Calculated properties

ωB97X-D3(BJ) gives the gas-phase oxidative addition Pt(CH2CHCH2)2 + N2H4 → Pt(CH2CHCH2)2(NH2)2 a q(Pt) (Hirshfeld, reactant 1) of 0.27 e, a length of the N-N bond of the second reactant that undergoes reaction of 1.42 Å, a MBO of the reacting N–N bond in reactant 2 of 1.08 and a Hirshfeld atomic charge of N at the reaction center in reactant 2 of -0.23 e. ωB97X-D3(BJ) gives the gas-phase oxidative addition Pt(CH3)2(CO) + SiH2Cl2 → Pt(SiH2Cl)(CH3)2Cl(CO) a q(Pt) (Hirshfeld, reactant 1) of 0.26 e, an internuclear distance of the reacting Si–Cl bond in the second reactant of 2.04 Å, a Mayer bond order of the reacting Si-Cl bond in the second reactant of 1.18 and a Hirshfeld charge at the Si center of the second reactant of 0.35 e.